DFT results

tetragonal strontium gold oxide SrAu2O4 (space group #88), C at the O position (C_O) | r2SCAN with HSE06 band edges | unpaired electron count at charge +1 1 | unpaired electron count at charge 0 0.00
orthorhombic titanium tin oxide Ti3Sn7O20 (space group #65), Sn vacancy (V_Sn), crystallographic site 4l, atomic coordinates 0, 0.5, 0.1 | r2SCAN with HSE06 band edges | unpaired electron count at charge +1 1 | unpaired electron count at charge 0 0.00 | unpaired electron count at charge -1 1 | unpaired electron count at charge -2 0.00 | unpaired electron count at charge -4 0.00
zinc-blende Si0.5Ge0.5, germanium–silicon divacancy (V_Ge–V_Si), atomically ordered alloy | r2SCAN (remark: v_Ge–v_Si can rearrange into a lower defect; v_Ge(-2) can rearrange into a lower defect) | binding energy of the complex for (V_Ge–V_Si)^{3-} from V_Ge^{2-} + V_Si^{-} (> 0 is attractive) 1.52 eV
zinc oxide ZnO, defect pair of a Zn vacancy and H in an interstitial position (V_Zn–H_i) | PBE0 | binding energy of the complex for (V_Zn–H_i)^{+} from V_Zn^{0} + H_i^{+} (> 0 is attractive) 1.76 eV | binding energy of the complex for (V_Zn–H_i)^{0} from V_Zn^{-} + H_i^{+} (> 0 is attractive) 2.27 eV | binding energy of the complex for (V_Zn–H_i)^{-} from V_Zn^{2-} + H_i^{+} (> 0 is attractive) 2.72 eV